DFT results

Crystal & System & Method & Normal stress σ at a strain of 33.75% [GPa] & Normal stress σ at a strain of 34.5% [GPa] & Normal stress σ at a strain of 36% [GPa] & Normal stress σ at a strain of 39% [GPa] & Normal stress σ at a strain of 42% [GPa] \\
\hline
defect-free single crystal of face-centered cubic Cu & T = 0 K, pulled ⊥ (410), fixed transverse lattice, no shear, minimal cell (no slip possible), σ > 0 in tension & r²SCAN & 25.0 & 24.9 & 24.8 & 24.5 & 24.0 \\